VZrN2 (#166) by DFT-r2SCAN -> DOS near E_F (about ±0.2 eV) 0.488 states/eV per atom, average electron speed at the Fermi level 4.255 10⁵ m/s
HfTiBN (R3m), +0.5% biaxial strain in the (0001) plane by PET-MAD-S 1.6 (machine-learned potential) -> atomic volume 11.7 Å^3/atom